Computed values

Calculations on GaAlSb2 in P-4m2 with HSE06@PBE yield a calculated band gap of 1.05 eV.
With MACE-MPA-0 (machine-learned potential), we obtain for ordered Hf0.5Zr0.5NbO4 in Cm an energy of formation of -3.06 eV per atom.